We ran PBE0-D3(BJ) on r2SCAN+rVV10 geometries on one He atom in a-Zr₂Al₂O₇ (remark: not checked against measurements; a learned potential made the glass) and found that its barrier to permeation (highest point of the easiest path through the glass, relative to the free gas, median over 5 cells) is 1.94 eV and its barrier to diffusion (highest point of the easiest path through the glass, relative to the lowest site, median over 5 cells) is 1.58 eV.

When the aqueous equilibrium [Cu(H2O)4]⁺ + C6H6NO6³⁻ ⇌ [Cu(C6H6NO6)(H2O)]²⁻ + 3 H2O (ligand, in any protonation state: nitrilotriacetate) is calculated with ωB97M-V/SMD//B3LYP-D4 with 12 explicit outer waters (remark: this method missed its lab check; the method's mean absolute error on like measurements is 1.8 log units), the log10 of the binding constant at 25 °C is 10.6 and the standard Gibbs energy of reaction at 25 °C is -60.6 kJ/mol.

We ran r2SCAN+rVV10 on Mo(110), with half a layer of O in threefold hollows (2×1), after adsorbing 14.3 F per nm² (1.12 nm² cell) (remark: a rebuilt layer, which a real surface needn't reach) and found that its number of broken back bonds in the cell is 24.

When the formation of HCl and SiH₃F from HF and SiH₃Cl in aqueous solution (1 M in pure H2O, no dissociation, no explicit solvent waters) is calculated with PBE0-D3(BJ)/SMD//B3LYP-D4 (remark: checked against only a few measurements; the continuum hydrates HF too weakly), the Gibbs energy of reaction at 25 °C is -19.2 kJ/mol.

When HfCl4 adsorbed on a full inhibitor layer of HCOOH (bound by HCOOH → CHO2* + ½ H2; 7.4 per nm²), less one molecule per cell, on clean (110) facet of W (supercell area of 1.48 nm²) is calculated with transition-state theory on rev-vdW-DF2//r2SCAN+rVV10 (remark: not checked against measurements; with estimated vibrations), the Arrhenius activation energy of molecular desorption (250 °C) is 1.49 eV, the log10 of the rate constant of molecular desorption in s⁻¹ (150 °C) is 0.6, the log10 of the rate constant of molecular desorption in s⁻¹ (250 °C) is 4.0 and the log10 of the rate constant of molecular desorption in s⁻¹ (350 °C) is 6.3.

We ran HSE06 on amorphous In-Ga oxide (In:Ga = 1:2) (remark: a learned potential made the glass; this method's gaps are too narrow, to judge by measurements; larger cells give narrower gaps) and found that its calculated gap with tail states is 2.92 eV.

When Se on O's site in monoclinic HfO2 (space group P21/c) (on the O site with 3 Hf neighbours at a mean 2.08 Å, net spin 1 μB at charge +1 and 0 μB at charge 0) is calculated with HISS (remark: it has rearranged away from the named sites; one charge is never the lowest (negative U); this method missed its lab check), the transition level above valence band (+1/0) is 2.47 eV and the transition level below conduction band (+1/0) is 4.11 eV.

When the surface reaction CCN_ads → C2_ads + N_ads on single-crystal Ru(0001) is calculated with rev-vdW-DF2 (remark: not checked against measurements), the reaction energy (each species adsorbed separately) is -0.94 eV.

When the gas-phase reaction ZnMeEt → ZnHMe + C2H4 is calculated with CCSD(T)//PBE0-D3(BJ) (remark: not checked against measurements), the reaction enthalpy at 298 K is 105.7 kJ/mol.

When the gas-phase dissociative ionization e⁻ + Nb(O)Me → NbMe + O⁺ + 2 e⁻ is calculated with CCSD(T)//ωB97X-D3(BJ) (remark: not checked against measurements; a large triples correction), the thermochemical threshold energy at 0 K is 21.26 eV.

When the reactant complex of the gas-phase reaction Si(OCH3)3(CH2CH2CH3) + B(OH)(OSiH3)2 → Si(OCH3)2(CH2CH2CH3)(OB(OSiH3)2) + CH3OH (singlet; second reactant: a molecular model of boron's hydroxyl; surface modeled: silica) is calculated with ωB97X-D3(BJ), the Si-O distance (bond that the reaction breaks) is 1.65 Å, the Si-O Mayer bond order (bond that the reaction breaks) is 1.07, the H-O distance (bond that the reaction breaks) is 0.98 Å, the H-O Mayer bond order (bond that the reaction breaks) is 0.89, the Si-O distance (bond that the reaction forms) is 3.59 Å and the Si-O Mayer bond order (bond that the reaction forms) is 0.00.

We ran r2SCAN+rVV10 on a surface Ni atom (bonded to 4 Si, and to In of the adsorbate; level with the adsorbate-free surface's top heavy atom) beside reacted InCl3 (split into In (on Ni) and 3 × Cl (on Si)) on bare, unpassivated NiSi(010) (space group No. 62, Pnma setting, b shortest) (surface coverage 0.89 nm⁻²) (remark: the thin slab distorts; the surface is metastable, as it has a lower form; other products may be lower) and found that its shortest bond length Ni-Si is 2.21 Å, its longest bond length Ni-Si is 2.36 Å and its bond length Ni-In (to the adsorbate) is 2.56 Å.